Computed values

Ti3Cu4 [I4/mmm] (-1% strain applied along the [001] axis) was studied in r2SCAN, where its unit-cell parameter a equals 3.125 angstrom, its c equals 19.58 angstrom, its density equals 6.909 g/cm³, its nearest-neighbor distance averaged over all atoms equals 2.574 angstrom, its shortest bond length from Cu to its first coordination sphere equals 2.541 angstrom and its longest Cu bond length in the first coordination shell equals 3.125 angstrom. In the lab, unstrained Ti3Cu4 (Ti3Cu4 type, I4/mmm) shows a = 3.126 Å.
Ta2Ge3 [I4/mmm] was studied in LDA, where its average volume per atom equals 16 A^3/atom.
K2AgLiTeSe [I2_12_12_1] was studied in LDA (remark: doubtful), where its harmonic mean of the directional hole effective masses equals 0.403 m₀.
MgTiPd2 [Fm-3m] was studied in HSE06, where its average volume per atom equals 16 A^3/atom.
Within LDA, TiAgZnAl [Pmmm] is found to have a density of states within about 0.2 eV of the Fermi energy of 0.638 states/eV per atom and a Fermi velocity averaged over the Fermi surface of 3.983 10⁵ m/s.
ordered In0.5Ga0.5Sb [R3m] was studied in PBEsol, where its density of states within about 0.2 eV of the Fermi energy equals 0.042 states/eV per atom.
Within LDA, Ti2MnRu [Fm-3m] is found to have an average volume per atom of 13 A^3/atom.
Within DD-r2SCANH, CuAg3Si2Se6 [P1] is found to have a calculated band gap E_g of 1.7 eV.
Y2TeH4 [R-3m] (in the La2TeH4 lattice) was studied in MACE-MPA-0 (machine-learned potential), where its frequency of the lowest Γ-point optical mode (negative values denote imaginary frequencies) equals 56.65 1/cm.
Within PBEsol, B5N4As [I-4m2] is found to have an elastic stiffness coefficient c33 of 559.2 GPa, an elastic stiffness coefficient c44 of 296.3 GPa, a Poisson's ratio ν_H in the Hill approximation of 0.193, an estimated Vickers hardness (empirical correlation) of 35.18 GPa, a polycrystalline P-wave velocity of 11.94 km/s and a polycrystalline transverse sound velocity of 7.364 km/s.
Ca3AuSn2 [P4/mmm] was studied in SevenNet-l3i5 (machine-learned potential), where its shear modulus (VRH average) equals 13.31 GPa, its modulus of elasticity (Hill average) equals 36.17 GPa, its elastic stiffness coefficient c11 equals 61.18 GPa, its elastic stiffness coefficient c12 equals 24.81 GPa, its elastic stiffness coefficient c13 equals 39.11 GPa and its elastic stiffness coefficient c33 equals 59.50 GPa.
Ra2YBiO6 [C2/m] was studied in r2SCAN (remark: without LO-TO splitting), where its highest-frequency Γ mode without LO–TO splitting equals 683 1/cm.
BaIr2Co [R3m] was studied in MACE-MPA-0 (machine-learned potential), where its incompressibility equals 91 GPa.
Within WC, LaHf2Zn3In6 [C2/m] (remark: doubtful: it includes the strain energy of another functional's geometry) is found to have a mixing enthalpy with respect to P4/mmm HfZnIn2 and P4/mmm LaZnIn2 of 9.128 meV atom⁻¹.
MgHgTe2 [Pmn21] was studied in PBEsol, where its incompressibility equals 38 GPa.
Within r2SCAN, Zn2Hf2SO5 [P1] is found to have an average volume per atom of 13 A^3/atom.